| Crystal | Symmetry | System | Functional | Magnetic moment of Ag (in the lowest state) [μB] | Relaxation volume (in the lowest state) [Å³] | Shortest Ag-Ta distance (in the lowest state) [Å] | Shortest Ag-Al distance (in the lowest state) [Å] |
|---|---|---|---|---|---|---|---|
| Ta2AlC | P63/mmc | Ag migration by the vacancy mechanism, on Al's site, paired with a vacancy of Al | r2SCAN meta-GGA | 0 | 2.8 | 2.88 | 3.00 |